Compound, Symmetry, Case, Method, Remark, Result
"the aqueous cleavage of the Ga-O bond of Ga(OH)2(H2O)-OZn(OH)(H2O)2 (a cluster model of an oxide of In, Ga, Zn or Sn, such as IGZO or ITO) by H2O2 (keeping its O-O bond)", -, "3 further explicit waters, etchant at 1 mol/L, a path on which the metal first binds the new group", LC-ωPBE-D3(BJ)/SMD//B3LYP-D4, "this method missed its lab check; the metal has fewer neighbors than in many solids, so may react far more easily than its film; the metal may hold too few waters; ωB97M-V's barriers on metals are below measured ones; forms with a further bridge, which can be much lower, were left out", common logarithm of the transition-state theory (TST) rate per bond per second in 1 molar etchant at 25 °C 4.7
cubic trimolybdenum silicide, Pm-3n, "Cu impurity, chemical-potential range limited by precipitation of the pure elements or by vacancies forming spontaneously, without other compounds as competing phases", RPBE on r2SCAN geometries, the same calculation in r2SCAN missed its lab check; this route is in doubt, "equilibrium activation energy for diffusion by the Mo vacancy mechanism, relative to its most stable site (Mo-rich limit) 5.24 eV; activation energy for Mo-vacancy-mediated diffusion at equilibrium under Si-rich conditions, referenced to the most stable site 3.21 eV"
Ga-on-Si substitutional defect near the amorphous SiO2/amorphous InGaZnO4 heterointerface, -, "a-SiO2 side, 1.9 Å from interface 1, site with 4 O nearest neighbors", HSE, one site in one model, "net spin moment, q = 0 1 μB; closest-neighbor bond length of the Ga atom, to O, charge state 0 1.750 Å; IAO-based partial atomic charge on Ga at total charge 0 1.16 e; largest atomic Hirshfeld spin population, on O, charge state 0 0.88 μB"
breakdown of CH2CH already adsorbed on rhodium (100) into CH2* and CH*, -, -, RPBE//rev-vdW-DF2, not checked against measurements, reaction energy with each species adsorbed separately -0.30 eV
"Li-substituted wurtzite ZnO, 4.17% on cation sites, with 2.08% of O sites vacant to compensate", -, "stress-free, one Zn46Li2O47 SQS, most favourable unconstrained ferroelectric reversal path identified in a cell of 48 f.u.", HSE06 on r2SCAN+rVV10 geometries, not checked against measurements, barrier height for polarization switching 46.8 meV per formula unit
amorphous In-Ga-Zn oxide (In:Ga:Zn = 3:1:2), -, "O atom (bonded to 2 In, 1 Ga and 1 Zn; 3.40 Å from the defect) at an O vacancy holding two H (charge +2; as one H on metal and a hydroxyl; the missing O was bonded to 4 In; nearest metals In at 2.1 Å, In at 2.3 Å, In at 2.3 Å, In at 2.6 Å and Ga at 3.5 Å)", r²SCAN, "not checked against measurements; a learned potential made the glass; without the cell's charged background, about 0.2 eV higher per unit of positive charge; with the core hole its sign may differ", "initial-state O 1s binding energy relative to the average for oxygen in the defect-free film 0.39 eV; O 1s BE shift (initial state only, same atom, defective minus pristine) 0.27 eV"
"silicon (amorphous, hydrogenated, 10 at.% H, cell formula H12Si108)", -, "reaction Si-H + CH3OH → Si-OCH3 + H2 of one molecule with one Si-H bond, at one 1.49 Å bond picked for a low product, with the attacked Si bonded to 1 H and 3 Si, and the leaving H to 1 Si, at the transition state", r2SCAN+rVV10, a learned potential made the glass, imaginary frequency ν‡ with the rest of the glass network frozen 1132 cm^-1; internuclear distance r between the attacked silicon and the leaving hydrogen 1.75 Å; internuclear distance r between the attacked silicon and the oxygen of the attacking molecule 1.84 Å; separation between the incoming molecule's O and the transferred H 1.14 Å; H(leaving)–H(transferred) distance 1.13 Å
amorphous phase of Zr2Al2O7, -, "reaction Al-O + HCl → Al-Cl + H-O of one molecule with one Al-O bond, a single Al–O bond of 1.78 Å picked for a low-lying TS, where the attacked Al has 4 O neighbours and the leaving O has 1 Al and 2 Zr, inclined at 93° and 104° to the bond, in the reacted structure", r2SCAN+rVV10, a learned potential made the glass; other bonds change too; the molecule falls apart with no barrier; the attacked bond doesn't fully break, internuclear distance r between the attacked aluminum and the leaving oxygen 1.86 Å; internuclear distance r between the attacked aluminum and the chlorine of the attacking molecule 2.53 Å; separation between the incoming molecule's Cl and the transferred H 2.42 Å; distance d(O–H) between the leaving and transferred atoms 1.02 Å
"In at the Rh/α-Al2O3 coincidence phase boundary, (111) plane of Rh against the Al-terminated (0001) plane of α-Al2O3", -, "area per solute 0.75 nm², supercell with 3:1 surface cells, rotation angle 30°, in-plane strains in Al2O3 of -2.2% and -2.2%", GGA-PBEsol, "not checked against measurements; an idealized interface, with no sites tried inside the Al2O3; the cell's two interfaces act on each other across the thin layer; a lower structure may exist; a lower, rearranged form isn't counted", "E_seg,min (from a bulk Rh substitutional site, negative if bound) -0.23 eV"
"SrTiO3 in the perovskite structure with 4 Ca and 4 Hf substituting for Sr and Ti, respectively, per 8 f.u.", -, "single SQS, zero stress, space group P1, pseudocubic axes with a ≤ b ≤ c", PBEsol on r2SCAN+rVV10 geometries, not checked against measurements, average titanium Born charge along a 6.42 e; average Born effective charge of Ti along the b axis 6.01 e; site-averaged BEC of Ti along c 6.00 e; average hafnium Born charge along a 6.00 e; average Born effective charge of Hf along the b axis 6.01 e; site-averaged BEC of Hf along c 5.99 e
amorphous In-Zn oxide (In:Zn = 1:5), -, "Zn atom (bonded to 4 O at 1.96 to 2.05 Å), defect-free, quenched sample 5", HSE06 on r2SCAN geometries, such values missed their lab check; a learned potential made the glass, ⁶⁷Zn quadrupolar coupling constant C_Q -19.9 MHz
the gas-phase protolysis RhF5I + HI → RhF4I2 + HF, -, -, ωB97M-V//ωB97X-D3(BJ), "this method missed its lab check on transition metals' reaction enthalpies; spin-contaminated; a ground state's spin is unsure; a species has a lower, rearranged form", heat of reaction ΔH at 298 K -175.6 kJ mol⁻¹; Gibbs free energy of reaction at 100 °C and 1 bar -176.4 kJ mol⁻¹; Gibbs free energy of reaction at 200 °C and 1 bar -176.2 kJ mol⁻¹; Gibbs free energy of reaction at 300 °C and 1 bar -175.8 kJ mol⁻¹; Gibbs free energy of reaction at 400 °C and 1 bar -175.5 kJ mol⁻¹
Si0.5Ge0.5(100)-(2×1):Cl with one Cl per dimer atom, -, "surface Cl atom (bonded to Si of the adsorbate; 2.4 Å above the adsorbate-free surface's top heavy atom) beside reacted trisilylamine (split into ClH8NSi3 (with Cl from the slab, with no bond to the surface) and H (on Ge)), 0.82 nm⁻² coverage", HSE06 ΔSCF on r2SCAN+rVV10 geometries, "its lab check passed, but had no case like this; one random arrangement of the alloy; other products may be lower", "Cl 2p3/2 core-level binding energy (CLBE, from the surface's pre-adsorption vacuum level, aligned to one measured peak) 204.97 eV"
monoclinic hafnium(IV) oxide, -, "silicon dopant on a hafnium site neighboring a copper interstitial defect (Si_{Hf}–Cu_{i}), charge +2, spin 1/2, about C1 symmetry, nucleus: Si with 5 O at 1.65 to 1.84 Å and 1 Cu at 2.52 Å, part of the defect, 2.52 Å from the atom with the most spin", HSE, the isotropic part lacks core polarization, smallest-magnitude principal value of the ²⁹Si hyperfine tensor 5.34 MHz; ²⁹Si A-tensor principal component of second-largest magnitude 7.02 MHz; ²⁹Si HF tensor principal value Aii (largest in magnitude) 7.12 MHz
amorphous In-Ga-Zn oxide (In:Ga:Zn = 1:4:1), -, "O atom (bonded to 1 In and 3 Ga at 1.84 to 2.50 Å), defect-free, quenched sample 5", HSE06 on r2SCAN geometries, such values missed their lab check; a learned potential made the glass, oxygen-17 quadrupolar coupling C_Q 2.95 MHz
β-Si3N4(10-10) with NH2 and NH coverages of 4.5 and 4.5 nm⁻², -, "band of the rock of NH2 bonded to Si (2 modes per cell) at the reacting site before the step N-H* + SiMe3(NMe2) → N-SiMe3* + HNMe2, simulation cell of 1.3 nm²", HSE06-D3(BJ), such values missed their lab check in r2SCAN+rVV10, intensity-weighted band centre (harmonic) 942 cm^-1
zincblende indium monophosphide, F-43m, "sodium dopant on an indium site (Na_{In}), charge -2, atom: P with 3 In at 2.50 Å and 1 Na at 2.62 Å, 2.6 Å from the defect", HSE06 ΔSCF on r2SCAN geometries, "such values missed their lab check, which had only other elements; one k-point can split like atoms by about 0.3 eV", P 2p BE shift vs. pristine crystal -1.21 eV
bixbyite In2O3, Ia-3, "Cd on In's site, C2-symmetric In site, charge -1, no free-carrier scattering, 1e20 defects/cm³", HSE06 (partly with r2SCAN force constants) + T-matrix and Boltzmann transport, the same calculation in r2SCAN missed its lab check on dopants that give free carriers; the defect's scattering is probably a little low, "κL (300 K, boundary MFP 20 nm) 3.67 W/m·K; κL (300 K, boundary MFP 100 nm) 6.02 W/m·K; κL (300 K, boundary MFP 1000 nm) 9.97 W/m·K"
amorphous indium gallium zinc oxide with an atomic ratio of In:Ga:Zn = 5:1:3, -, "In atom (with a share of the trapped electrons; neighbours O at 2.14, 2.26, 2.28, 2.34 and 2.39 Å; nearest metal In at 2.86 Å; 2.01 Å from the defect) at an O vacancy holding one H (charge -1; as H on metal; the missing O was bonded to 3 In and 1 Zn; nearest metals In at 2.0 Å, In at 2.0 Å, Zn at 2.3 Å, In at 2.5 Å and In at 3.7 Å)", r2SCAN ΔSCF, "not checked against measurements; a learned potential made the glass; it may ionize in a larger cell; metals trap two of the electrons, and in HSE06 such forms are almost never as stable as charge +1; without the cell's charged background, about 0.2 eV higher per unit of positive charge", In 3d core-level shift (CLS) from the mean In binding energy in the pristine film -0.51 eV
non-passivated (11-20) surface of 4H-SiC, -, "C atom (in C4H12NSi; bonded to 3 H and N; one of 2 alike) of reacted SiMe3(NMe2) (split into C4H12NSi (on C and Si) and CH3 (on Si)), 0.93 nm⁻² coverage", r2SCAN ΔSCF on r2SCAN+rVV10 geometries, not checked against measurements; other products may be lower, "C 1s binding energy shift vs. C bound to 3 H and N in gas-phase DMATMS 0.01 eV; C 1s XPS binding energy shift due to initial-state effects, relative to C attached to 3 H and N in N-(trimethylsilyl)dimethylamine (TMSDMA) vapor 1.74 eV; screening part of the carbon 1s core-level shift measured from C with 3 H and one N as bonded neighbours in SiMe3(NMe2) vapour -1.73 eV"
F_O in amorphous Ga-Zn oxide (Ga:Zn = 5:1), -, "at the position of a host O atom formerly bound to Ga (1.84 Å), Ga (1.88 Å) and Ga (1.90 Å)", r²SCAN, a learned potential made the glass; not checked against measurements; one site in one model, reaction energy ΔE for V_O (charge 0) + ½F2 → filled site (charge +1) with EF at the conduction band minimum (negative if favourable) -4.34 eV; reaction energy ΔE for V_O (charge +2) + ½F2 → filled site (charge +1) with EF at the conduction band minimum (negative if favourable) -5.16 eV
TiSi2, Fddd, "randomly placed Re atoms on Ti sites, 2.9 per 100 lattice sites, or 9% of the Ti sites", GGA-PBEsol, -, "r.m.s. atomic displacement √⟨u²⟩ relative to the lattice sites 0.02 Å; largest principal strain against the perfect crystal at equal volume, in any cell, uncertain by up to 2 points 0.2 %"
hydrogen interstitial defect in amorphous In-W-Zn oxide of metal composition In:W:Zn = 3:1:2, -, "sample #5 (155 atoms), Fermi level at the CBM, relative to ½H2", HISS, a learned potential made the glass; not checked against measurements; includes a lasting rearrangement of the glass, "E_form at the most stable site (OH beside 2 trapped e⁻, q = -1) -2.08 eV"
TiAlN2, I41/amd, "Pd migration by the vacancy mechanism, an ordered alloy, on N's site, paired with a vacancy of N", r²SCAN, -, "net atomic charge of Pd from Bader analysis, lowest-energy state -2.00 e; Pd magnetic moment in the lowest-energy configuration 0.01 μB; defect-induced volume change upon relaxation, lowest-energy state 15.3 Å3; nearest palladium-aluminum separation in the lowest-energy state 2.17 Å; nearest palladium-titanium separation in the lowest-energy state 2.32 Å; nearest palladium-nitrogen separation in the lowest-energy state 2.77 Å"
bulk GaAs (F-43m) in which 1.56% of the gallium sites are occupied by scandium (impurity density 3.4×10²⁰ cm⁻³), -, "periodically repeated neutral dopants, lattice constants fixed at the undoped r2SCAN values", r²SCAN, not checked against measurements, theoretical strain-only band gap change ΔEg on doping -0.034 eV
an As dangling bond (backed by three Ga) near the interface of HfO2 on GaAs(110), -, "1.2 Å into the GaAs from interface 2, the lower (110) face of GaAs against HfO2, total charge 0, reaction: As-H → bare As + H in a nearby bond", HSE, one path at one site in one model; the bonds that change differ from those named; not checked against measurements, "forward reaction barrier 1.44 eV; back-reaction barrier, Eb,rev 1.45 eV; total-energy change from initial to final state -0.01 eV"
orthorhombic titanium monosilicide, Pnma, "molybdenum dopant on a silicon site (Mo_{Si}), chemical-potential range limited by precipitation of the pure elements or by vacancies forming spontaneously, without other compounds as competing phases", r²SCAN, not checked against measurements, dissolution energy of Mo from bulk Mo (Ti-rich) 1.35 eV; dissolution energy of Mo from bulk Mo (Si-rich) 2.96 eV
alpha-aluminum(III) oxide, R-3c, "rhodium interstitial defect (Rh_{i}), charge 0, spin 1/2, about C1 symmetry, nucleus: Al with 5 O at 1.80 to 1.98 Å, 2.42 Å from the atom with the most spin", HSE, the isotropic part lacks core polarization, principal ²⁷Al hyperfine coupling of smallest magnitude -19.4 MHz; aluminum-27 A-tensor principal value ranked second by magnitude -20.5 MHz; ²⁷Al principal hyperfine constant Aii (largest in magnitude) -21.5 MHz
clean Cu(100) surface, -, "surface Cu atom (bonded to 8 Cu, and to Si of the adsorbate; level with the adsorbate-free surface's top heavy atom) beside reacted SiH2Cl2 (split into ClH2Si (on Cu) and Cl (on Cu)), 0.99 nm⁻² coverage", r2SCAN ΔSCF on r2SCAN+rVV10 geometries, "its lab check passed, but had no case like this; other products may be lower", "Cu 2p3/2 binding energy (referenced to the Fermi level, calibrated to one measured line) 933.07 eV; Cu 2p3/2 binding energy shift relative to the substrate peak 0.26 eV; Cu 2p3/2 BE shift from the substrate line (initial-state part only) 0.33 eV; screening component of the substrate-referenced copper 2p3/2 binding-energy shift -0.07 eV"
"S-substituted MgO(100) (5.7 O per nm² replaced, starting from the bare surface)", -, "reaction O(surface) + H2S(g) → S(surface) + H2O(g), cell area 1.41 nm²", HSE06//r2SCAN+rVV10, "not checked against measurements; a rebuilt layer, which a real surface needn't reach", mean ΔE_rxn from zero up to this coverage 0.59 eV; mean ΔE_rxn from 2.8 nm⁻² up to this coverage 0.97 eV
C-type scandium sesquioxide, -, arsenic dopant on an oxygen site (As_{O}), r²SCAN, -, "nearest-neighbour distance dNN of As (neighbour: O), charge +7 1.80 Å; As displacement from the ideal lattice site, charge state +7 1.88 Å"
cubic GaAl3P4, P-43m, "lead dopant on a gallium site (Pb_{Ga}), atomically ordered alloy", r²SCAN, this charge state isn't settled, "net atomic charge of Pb from Bader analysis, defect charge state +1 0.75 e; net atomic charge of Pb from Bader analysis, defect charge state -1 0.65 e"